Task: estimate the PET-OMAD-S (machine-learned potential) result for a sheet of SnSeTe (on the lattice of MoSeTe) (remark: without LO-TO splitting).
Answer: top zone-centre optical mode 174 cm-1

Task: estimate the GGA-PBEsol result for Sn4SiGe3 (space group Pm, #6).
Answer: lattice constant a 6.092 Å, cell parameter along the b axis 4.301 Å, c lattice constant 8.582 Å, calculated density 5.323 g/cc, average nearest-neighbor distance ⟨dNN⟩ 2.526 Å and angle β between the conventional lattice vectors a and c 90.03 °

Q: What does GGA-PBE give for Na2PdI6 (space group I4/mmm, #139)?
A: The atomic volume is 37.5 Å^3/atom.

Q: What does PBE0@PBE give for Ga8Te3Se3S2 (space group Pm, #6)?
A: The calculated VBM–CBM gap is 2.04 eV.

Q: What does PET-OMAD-S+D3(BJ) (machine-learned potential) give for Cs2SnGeBr3Cl3 (space group Pmmm) (+3% biaxial strain in the (001) plane)?
A: The atomic volume is 33.4 Å^3/atom.

Task: estimate the r²SCAN result for HfOs2 Laves phase (uniaxial [11-20] strain of +1.5%).
Answer: lattice constant a 5.178 Å, c lattice constant 8.496 Å, calculated density 18.64 g/cc, average nearest-neighbor distance ⟨dNN⟩ 2.689 Å, shortest center-to-vertex distance in the Hf coordination polyhedron 3.018 Å and distance from hafnium to the furthest atom in its first coordination sphere 3.221 Å
In the lab, unstrained HfOs2 (MgZn2 type (C14), P63/mmc) shows a = 5.2, c = 8.492 Å.

Task: estimate the LDA result for cubic CdS (space group F-43m, #216) (under an applied pressure of 2 GPa).
Answer: calculated VBM–CBM gap 1.23 eV
In experiments on CdS (cubic, F-43m) at ambient pressure, the band gap is 2.48 eV.

Q: What does PET-MAD-S 1.6 (machine-learned potential) give for CuGaW2O8 (space group C2/c, #15) (ε_biax = -2% in the (100) plane)?
A: The energy relative to the unstrained structure is 6.595 meV atom⁻¹ and the average of the two in-plane principal stresses (tension taken as positive) is -4.947 GPa.

Task: estimate the GGA-PBE result for Sn4Se5S3 (space group Cm, #8) (uniaxial [100] strain of -0.5%).
Answer: atomic volume 26.7 Å^3/atom

Q: What does rVV10 give for SnSTe (space group P-6m2, #187)?
A: The atomic volume is 28.0 Å^3/atom.

Q: What does GGA-PBE give for Cu5Co3 (space group P-6m2, #187) (constrained to the Cu5Al3 lattice)?
A: The DOS near EF (about ±0.2 eV) is 1.163 states/eV per atom, the spin polarization near EF is -71.52 % and the largest atomic spin magnetic moment is 1.745 Bohr magnetons.

Task: estimate the MACE-MPA-0 (machine-learned potential) result for W2NbGeSi5 (space group Cm, #8).
Answer: polycrystalline shear modulus in the Voigt-Reuss-Hill approximation 157.4 GPa, polycrystalline Young's modulus (Hill) 387.1 GPa, νH 0.229, longitudinal sound speed in the polycrystalline material 7.129 km s⁻¹, transverse elastic wave velocity in the polycrystal 4.225 km s⁻¹ and Debye temperature derived from elastic moduli 576.8 K